DFT results

Crystal; Space group; Case; Functional; Remark; Result
monoclinic HfO2; -; Sc_Hf–N_O center, charge +1, spin 1/2, on the O site with 3 Hf at a mean 2.08 Å, about C1 symmetry; DD-PBE0 on HSE06 geometries; -; "net spin on all the Hf atoms 0.01 electrons; net spin on all the N atoms 0.79 electrons; net spin on all the O atoms 0.20 electrons; net spin on all the Sc atoms 0.00 electrons"
tetragonal HfSiO4; I4_1/amd; V_Hf–P_Si center, charge 0, spin 1/2, about C1 symmetry; r2SCAN on HSE06 geometries; this charge is never the stable one; "net spin on all the Hf atoms -0.01 electrons; net spin on all the O atoms 1.02 electrons; net spin on all the P atoms 0.00 electrons; net spin on all the Si atoms -0.01 electrons"
HfZrO4; Pc; Si_Hf–Si_Hf center, polar orthorhombic phase, Hf and Zr in alternate (001) planes, charge -1, spin 1/2, about C1 symmetry; HSE; this charge is never the stable one; "net spin on all the Hf atoms 0.10 electrons; net spin on all the O atoms 0.26 electrons; net spin on all the Si atoms 0.00 electrons; net spin on all the Zr atoms 0.64 electrons"
cubic Y2O3; Ia-3; Hf on Y's site, charge 0, spin 1/2, on the Y site with 6 O at a mean 2.28 Å, about C1 symmetry; HSE; -; "net spin on all the Hf atoms 0.01 electrons; net spin on all the O atoms 0.39 electrons; net spin on all the Y atoms 0.60 electrons"